Simulation summary

formula; system; method; remark; reaction energy (from the separated reactants to the separated products) [eV]
a-HfO2 (6.7 OH/nm²); "reaction O-H* + HfCpCl3 → O-Hf(C5H5)Cl2* + HCl (HfCpCl3 = trichloro(cyclopentadienyl)hafnium) at a full inhibitor layer of acetylacetone (enol) (bound by Hacac + OH* → C5H7O2* + H2O; 3.3 per nm²), less one molecule per cell,, 1.19 nm² periodic slab model"; r2SCAN+rVV10; "not checked against measurements; one patch of a glass that a learned potential made; the inhibitors move aside, over an unknown barrier"; 0.25